Calculations on Al₂Ba₃Si₂(010) surface [Immm] (slab: large) with BEEF-vdW, on RPBE's structures yield an adsorption energy ΔE_S calculated with the BEEF-vdW functional of -3.11 eV.